Formula	Space group	Case	Method	Remark	Top optical phonon [cm-1]
Ca6Al2O	C2/m	-	MACE-MPA-0 (machine-learned potential)	without LO-TO splitting	266
ZrVAs	I4/mmm, tetragonal	-	HSE06	without LO-TO splitting	317
Tl2HgSiSe4	I-42m, tetragonal	-	PBEsol	without LO-TO splitting	385
LuRhPtAu	Pmmm, orthorhombic	at the lattice parameters of ScRhPtAu	r2SCAN	without LO-TO splitting	195